Computed values

Formula & Symmetry & Functional & Superconducting transition temperature from isotropic Eliashberg theory [K] \\
\hline
Ba$_{2}$N & R$\bar{3}$m & isotropic Eliashberg theory in PBEsol & 1.6 \\